Calculated properties

With rev-vdW-DF2, we obtain for BI2 adsorbed on Cu(111) (remark: some starts fell apart, so it may be short-lived) a shortest adsorbate-to-substrate I–Cu bond distance of 2.75 angstrom, a shortest adsorbate-to-substrate B–Cu bond distance of 2.08 angstrom and a longest I–B bond in the adsorbed species of 2.29 angstrom.